Simulation summary

Sc₆Si₂C (space group Fm3̄m); HSE12s; DOS within ~0.2 eV of EF 0.865 states/eV per atom
Sn₂GeSi (space group P3̄m1), (101̄0) surface plane, 14.6 Å film with H-terminated surfaces; HSE06; E_vac − EF 4.1 eV
Ti4AgAl5 (space group P4/mmm); r2SCAN; DOS within ~0.2 eV of EF 0.650 states/eV per atom
AgK₄Cl₅ (space group I4), (100) surface plane, 4.8 Å thick film; HSE06; electron affinity χ 1.7 eV